Computed values

According to r2SCAN+rVV10, the etch step (*O)SiF3 + HF(g) + HF(g) → *OH + HF(g) + SiF4(g) (HF breaking the last Si-O back bond, with a second HF as the proton's relay; once the site has reacted with 2 HF) on α-cristobalite SiO2(101) with a surface fluorine density of 4.9 nm⁻² (1.63 nm² surface cell) has a length of the new O-H bond in the product of 0.97 Å. According to HSE06, an interstitial ruthenium atom in γ-indium monoselenide [R3m] has a distance from the Ru atom to its nearest neighbour, Se (charge +1) of 2.73 Å. According to HSE06, polar orthorhombic (Pca21) ZrO2 with Sr on 6.25% of the cation sites and compensating vacancies on 3.12% of the O sites, with the dopants filling adjacent cation planes in turn, normal to the polar phase's b axis (stress-free Zr30Sr2O62 cell, monodomain, 1 = long axis, 3 = polarization direction with fluorite as the nonpolar reference) (remark: not checked against measurements) has an elastic constant C11 of 289 GPa, an elastic constant C22 of 348 GPa, an elastic constant C33 of 363 GPa, an elastic constant C23 of 116 GPa, an elastic constant C13 of 85 GPa and an elastic constant C12 of 114 GPa. According to PBE0-D3(BJ)/SMD//B3LYP-D4, the HF2⁻-induced cleavage in water of the Si-Si bond in the SiH-Si dimer of a silicon cluster model (a nine-atom Si(100) cage plus H caps) (3 added explicit waters, c(etchant) = 1 mol/L, along the associative path) (remark: this method missed its lab check) has a Gibbs energy barrier at 25 °C (largest rise from the reactants or any minimum reached first) of 83.6 kJ/mol and a log10 of the Eyring rate per bond in s⁻¹ (25 °C, 1 mol/L of etchant) of -1.9. At the r2SCAN-D4//ωB97X-D3(BJ) level, the gas-phase electron-impact dissociative ionization SnI3 + e⁻ → I⁺ + SnI2 + 2e⁻ (remark: not checked against measurements) shows a thermochemical threshold energy at 0 K of 11.56 eV. At the HSE06 on r2SCAN geometries level, a Zn atom (neighbours O at 2.01, 2.01, 2.09, 2.10 and 2.21 Å; nearest metal Ga at 2.88 Å; 2.74 Å from the defect) at an O vacancy (charge +2; the missing O was bonded to 2 In and 1 Zn; nearest metals In at 2.2 Å, In at 2.5 Å, Zn at 2.7 Å, Ga at 3.4 Å and Ga at 3.5 Å) in a-In–Ga–Zn–O with cation ratio In:Ga:Zn = 1:3:2 (remark: such values missed their lab check; a learned potential made the glass; includes a lasting rearrangement of the glass) shows a quadrupole coupling C_Q of ⁶⁷Zn of 29.7 MHz and a field-gradient asymmetry η of 0.08. At the ωB97X-V level, the pre-reaction complex of the gas-phase oxidative addition Ru(C6H6) + SiH2Cl2 → Ru(SiH2Cl)(C6H6)Cl (triplet state) shows a Si-Cl distance (bond that the reaction breaks) of 2.04 Å, a Si-Cl Mayer bond order (bond that the reaction breaks) of 1.18, a Ru-Si distance (bond that the reaction forms) of 5.66 Å, a Ru-Si Mayer bond order (bond that the reaction forms) of 0.00, a Ru-Cl distance (bond that the reaction forms) of 5.23 Å and a Ru-Cl Mayer bond order (bond that the reaction forms) of 0.00. According to ωB97M-V//ωB97X-D3(BJ), the gas-phase dissociative electron attachment e⁻ + Zr(CF3)(OMe)3 → Zr(OMe)3⁻ + CF3 (remark: not checked against measurements) has a thermochemical threshold energy at 0 K of 3.08 eV. At the ωB97M-V//r2SCAN+rVV10 level, the reaction N-H* + Ta(NtBu)(NMe2)3 → N-Ta(NtBu)(NMe2)2* + HNMe2 (Ta(NtBu)(NMe2)3 = (tert-butylimido)tris(dimethylamido)tantalum) on a-Si3N4 slab terminated by NH2 (4.3 nm⁻²) and NH (4.3 nm⁻²) (1.16 nm² supercell) (remark: not checked against measurements; its edge-sharing tetrahedra may be unusually reactive; one patch of a glass that a learned potential made; the slab has a lower form) shows a reaction energy (from the separated reactants to the adsorbed products) of -1.61 eV, a reaction energy (from the separated reactants to the separated products) of -0.95 eV and a desorption energy of the gaseous product of 0.66 eV. According to HSE06 + Boltzmann transport with a constant mean free path, Rb2Au3 [Immm] (structure optimized with r2SCAN, axes chosen so that c > b > a) (remark: the same calculation in r2SCAN missed its lab check; so anisotropic that a polycrystal's value can lie far from the mean) has an ordinary weak-field Hall coefficient at 295 K (negative if electron-like) (field along a) of -6.32 ×10⁻¹⁰ m³/C, an ordinary weak-field Hall coefficient at 295 K (negative if electron-like) (field along b) of -7.16 ×10⁻¹⁰ m³/C, an ordinary weak-field Hall coefficient at 295 K (negative if electron-like) (field along c) of 1.20 ×10⁻¹⁰ m³/C and an ordinary weak-field Hall coefficient at 295 K (negative if electron-like) (averaged over directions) of -4.09 ×10⁻¹⁰ m³/C. According to r2SCAN+rVV10//rev-vdW-DF2, Mo(PF2)2(PF3)3_ads on molybdenum (110) (remark: the same calculation in rev-vdW-DF2 missed its lab check; a bond is so stretched that an adsorbate may be little more than its pieces; some starts fell apart, so it may be short-lived) has a formation energy (against Mo(s), HF(g), PH3(g) and H2(g)) of -13.74 eV. At the rev-vdW-DF2 level, the Ru(c-C(CH2CH2)CHCHCHCHCH)(CH2CHCHCH2) adsorbate on the (10-15) facet of Ru (remark: a bond is so stretched that an adsorbate may be little more than its pieces; some starts fell apart, so it may be short-lived) shows a net Bader charge on the adsorbate of -0.76 e, a work function change on adsorption (one adsorbate per 1.69 nm²) of -0.84 eV and a highest harmonic wavenumber of the adsorbate of 3096 cm-1. At the HSE06 level, molybdenum substituting for hafnium in monoclinic hafnium oxide (charge +1, spin 1/2, about C1 symmetry, nucleus: Mo with 7 O at 1.89 to 2.26 Å, part of the defect and with the most spin) shows a net spin on the atom (in its Voronoi cell) of 0.827 electrons, a net s spin on the atom (in its PAW sphere) of 0.003 electrons, a net p spin on the atom (in its PAW sphere) of 0.001 electrons, a net d spin on the atom (in its PAW sphere) of 0.769 electrons and a net f spin on the atom (in its PAW sphere) of 0.001 electrons. According to r2SCAN, an O atom (bonded to 1 In and 2 Ga; 3.56 Å from the defect) at interstitial H (charge -1; as a hydroxyl; nearest metals Ga at 2.4 Å, In at 2.6 Å, Ga at 2.7 Å, Ga at 2.9 Å and Zn at 3.1 Å) in amorphous InGaZnO4 (cooled at 3 K/ps) (remark: such values missed their lab check; a learned potential made the glass; metals trap two of the electrons, and in HSE06 such forms are almost never as stable as charge +1) has a quadrupole coupling C_Q of ¹⁷O of 5.60 MHz and a field-gradient asymmetry η of 0.56. At the LAK on r2SCAN geometries level, a Ga atom (neighbours O at 1.87, 1.95, 1.97, 1.97, 2.11 and 2.29 Å; nearest metal Ga at 2.89 Å; 4.45 Å from the defect) at an O vacancy (charge +1; the missing O was bonded to 1 In and 1 Ga; nearest metals Ga at 1.9 Å, In at 1.9 Å, Ga at 2.7 Å, Zn at 3.0 Å and Ga at 3.6 Å) in a-In–Ga–Zn–O with cation ratio In:Ga:Zn = 1:4:1 (remark: not checked against measurements; a learned potential made the glass; the isotropic part lacks core polarization; this form is never the stable one in HSE06) shows an isotropic ⁶⁹Ga hyperfine coupling of 40.4 MHz, a principal ⁶⁹Ga hyperfine value (smallest in size) of 38.2 MHz, a principal ⁶⁹Ga hyperfine value (middle in size) of 38.3 MHz and a principal ⁶⁹Ga hyperfine value (largest in size) of 44.6 MHz. According to RPBE on rescaled r2SCAN geometries, a free-standing 0.46 nm diameter [110] nanowire of PtAl [P213] (8 atoms per repeat, as Al4Pt4) (remark: partly reconstructed from the ideal cut) has a density of states at the Fermi level (broadened, with the Fermi level inside its gap) of 0.0106 states/(eV atom).